Simulation summary

| formula | symmetry | system | functional | remark | E − E(C222 order, 100% unlike pairs) [meV atom⁻¹] |
|---|---|---|---|---|---|
| Cs2Cu2HfSe4 | C2 | - | DFT (r2SCAN) | - | 130.8 |
| Cs2Cu2ZrTe4 | #3 | C222-ordered, unlike-pair fraction 50% | DFT (r2SCAN) | - | 54.14 |
| K2Au2ZrTe4 | #3 | C222-ordered, unlike-pair fraction 50% | hybrid DFT (HSE06) | doubtful: it includes the strain energy of another functional's geometry | 124.4 |